DFT results

Formula & Symmetry & Theory & Result \\
\hline
orthorhombic CrNbO4 & Pnc2, orthorhombic & r2SCAN+rVV10 & density 5.44 g/cm³; cohesive energy 6.41 eV/atom \\
rhombohedral ScCl & R-3m, rhombohedral & DFT-r2SCAN & largest atomic moment 0.39 μB; magnetisation 0.21 T; size of the spin polarisation at Fermi level 75 %; lead of parallel spins over the best other order 0.0 meV per magnetic atom \\
BaPtSn3 & I4mm & isotropic Eliashberg theory in PBEsol & superconducting temperature by isotropic Eliashberg theory 0.0 K \\
trigonal Cr2CH2 & P-3m1, trigonal & r2SCAN+rVV10 & density 5.31 g/cm³; energy above competing phases 89 meV/atom; cohesive energy 4.02 eV/atom; states at Fermi level 0.46 per eV per atom \\